Task: estimate the rev-vdW-DF2//r2SCAN+rVV10 result for the reaction Mo(PhEt)* + H2 → Mo(H2)* + PhEt (with the co-reactant's H-H bond parted) on hydroxylated monoclinic ZrO2(-111), with 4.5 bridging OH per nm², carrying the product of Mo(PhEt)2 → Mo(PhEt)* + PhEt (1.33 nm² cell) (remark: not checked against measurements; a lower path may exist; a spin crossing wasn't calculated; the precursor's own reaction is doubtful; the products lie above the transition state; the saddle covers only an earlier part of the step).
Answer: E$_{TS}$ relative to the separated reactants 0.06 eV